When [Mg(C4H5O6)(H2O)5]⁺(aq) (octahedral, singlet, ligand bound by 1 carboxyl O, protonated at alcohol O ×2 and carboxyl O; ligand, in any protonation state: L-tartrate) is calculated with ωB97M-V/SMD//B3LYP-D4 with no outer waters, the WBI(Mg–O_carboxyl) is 0.11 and the Mg–O(water) Wiberg bond order is 0.09.